monoclinic Ag4Al3 (C2/m)
functional: PET-OMat-S (machine-learned potential)
average volume per atom: 16.9 Å³ per atom